{"formula": "indium at the coincidence-lattice interface of iridium (111) with the titanium-terminated (111) face of TiN", "case": "one solute atom per 1.02 nm², matched at 16:13 surface cells, rotated by 13.9°, TiN strained by 0.8% and 0.8%", "xc": "DFT (PBEsol)", "remark": "not checked against measurements; an idealized interface, with no sites tried inside the TiN", "solute binding energy at the most stable site relative to a substitutional site in bulk Ir, negative if bound [eV]": -0.39}
{"formula": "reaction MoHCp(CO)3* → MoCp(CO)3* + H* on Mo(110) precovered with 9.1 CO per nm²", "case": "1.75 nm² cell", "xc": "optB88-vdW//rev-vdW-DF2", "remark": "the same calculation in rev-vdW-DF2 missed its lab check on clean surfaces' barriers; any barrier to entering the layer is left out", "transition-state energy relative to the gas-phase reactant [eV]": -3.94}
{"formula": "monoclinic zirconium dioxide", "sg": "P21/c", "case": "silicon–strontium defect pair (Si_Zr–Sr_Zr), charge -2", "xc": "DFT (r2SCAN)", "remark": "such values missed their lab check", "initial-state O 1s core-level shift ΔEB with respect to the perfect crystal for the atom at 0.5 Å from the defect centre [eV]": -0.48, "initial-state O 1s core-level shift ΔEB with respect to the perfect crystal for the atom at 2.7 Å from the defect centre [eV]": 0.26, "initial-state O 1s ΔBE referenced to the defect-free host (1 atom, distance to defect center 2.8 Å, algebraic minimum over 2 nonequivalent sites at that distance) [eV]": -0.79, "O 1s BE shift vs. defect-free bulk in the initial-state approximation (single atom 2.8 Å from the defect centre, higher-valued of 2 environments at this distance) [eV]": -0.41, "initial-state O 1s ΔBE referenced to the defect-free host (1 atom, distance to defect center 2.9 Å, algebraic minimum over 2 nonequivalent sites at that distance) [eV]": -0.93, "O 1s BE shift vs. defect-free bulk in the initial-state approximation (single atom 2.9 Å from the defect centre, higher-valued of 2 environments at this distance) [eV]": 0.19}
{"formula": "rearranged form of amorphous SiO2 with F", "case": "one impact of a neutral 50 eV Ar atom, incident along the normal, aimed at a point 0.1 Å from the highest Si atom, on a line that passes 0.89 Å from F 0.8 Å above the top and 0.10 Å from Si 0.4 Å below the top, slab at 0 K, depths below the host's highest atom, negative above it", "xc": "r²SCAN molecular dynamics", "remark": "one trajectory, not a mean; a learned potential made the glass", "ΔPE at 280.9 fs [eV]": 19.49}
{"formula": "a Si dangling bond (backed by three C) near the interface of SiO2 on 4H-SiC(1-100)", "case": "0.2 Å into the 4H-SiC from interface 1, total charge 0, reaction: Si• + HF → Si-F + H", "xc": "HSE06 + transition-state theory with a kT/h prefactor", "remark": "one path at one site in one model; the released atom ends up bonded, not free; a higher saddle may be missing; the products have a lower arrangement; not checked against measurements", "log10(k_reverse [s⁻¹]) at 125 °C, incl. ZPE": 2.9, "log10(k_reverse [s⁻¹]) at 400 °C, incl. ZPE": 7.2}
{"formula": "rhodium silicide", "sg": "Pnma", "case": "interstitial sodium (Na_i)", "xc": "RPBE on r²SCAN geometries", "remark": "not checked against measurements; it pushes an atom of Si off its site", "solution energy of Na relative to bulk Na [eV]": 4.39}
{"formula": "N-adsorbed Nb(110) (θ = 6.5 N/nm², initially adsorbate-free surface)", "case": "reaction N(g) → N(surface), 0.92 nm² cell", "xc": "RPBE//r²SCAN+rVV10", "remark": "r2SCAN+rVV10 missed its lab check; a rebuilt layer, which a real surface needn't reach", "mean reaction energy between zero coverage and this coverage [eV]": -7.20}
{"formula": "monoclinic hafnia", "sg": "P21/c", "case": "zirconium–vacancy defect pair (Zr_Hf–V_O), charge -1, spin 1/2, on the O site with 4 Hf at a mean 2.20 Å, about C1 symmetry, nucleus: O with 4 Hf at 2.12 to 2.26 Å, 3.89 Å from the atom with the most spin", "xc": "DD-PBE0 on HSE06 geometries", "¹⁷O isotropic hyperfine coupling constant [MHz]": -4.77, "anisotropic ¹⁷O hyperfine coupling constant b (A∥ = a + 2b) [MHz]": -3.14, "¹⁷O CQ [MHz]": -1.35, "N↑ − N↓ in the atom's Voronoi cell [electrons]": 0.041}